Computed values

Q: What does PBEsol ΔSCF on r2SCAN+rVV10 geometries give for a surface Hf atom (bonded to 6 O, and to O of the adsorbate; 1.1 Å below the adsorbate-free surface's top heavy atom) beside reacted HCOOH (split into CHO2 (on Hf) and H (on O)) on bare monoclinic HfO2(001) (coverage 0.95 per nm²) (remark: its lab check passed, but had no case like this; the surface is metastable, as it has a lower form; other products may be lower; less sure for a transition metal in a compound)?
A: The Hf 4f7/2 core-level shift with respect to the substrate line is 0.31 eV.